First-principles data

ordered SnSe$_{0.25}$Te$_{0.75}$ [R$\bar{3}$m] | PBEsol | lowest Γ-point phonon frequency excluding acoustic modes (imaginary reported as negative): 30.42 cm-1
La$_{3}$P$_{2}$Se [Immm], on the lattice of La3P2S | MACE-MPA-0 (machine-learned potential) | lowest Γ-point phonon frequency excluding acoustic modes (imaginary reported as negative): 85.52 cm-1
GaTi$_{2}$LaC [P4/mmm] | PBEsol | lowest Γ-point phonon frequency excluding acoustic modes (imaginary reported as negative): -127.2 cm-1
Zn2Al3 [R-3m] | SevenNet-0 (machine-learned potential) | lowest Γ-point phonon frequency excluding acoustic modes (imaginary reported as negative): 35.35 cm-1
GaIn$_{2}$PAs$_{2}$ [P3m1] | r2SCAN | lowest Γ-point phonon frequency excluding acoustic modes (imaginary reported as negative): 47.12 cm-1 | average κ$_{L}$ at 300 K: 21.53 W m-1 K-1 | κ$_{L}$ (⊥ c, 300 K): 22.41 W m-1 K-1 | phonon thermal conductivity along the c-axis at 300 K: 19.76 W m-1 K-1 | isotopically pure lattice thermal conductivity κ$_{pure}$ at 300 K, averaged over x, y and z: 21.67 W m-1 K-1
Zn$_{3}$CdS$_{2}$Te$_{2}$ [Pm] | PBEsol | lowest Γ-point phonon frequency excluding acoustic modes (imaginary reported as negative): 41.62 cm-1
MoTiSiGe3 [C2], -0.75% biaxial strain in the (010) plane | PBEsol | lowest Γ-point phonon frequency excluding acoustic modes (imaginary reported as negative): 120.3 cm-1
HfTeSe [C2/m] | rVV10 | lowest Γ-point phonon frequency excluding acoustic modes (imaginary reported as negative): 52.33 cm-1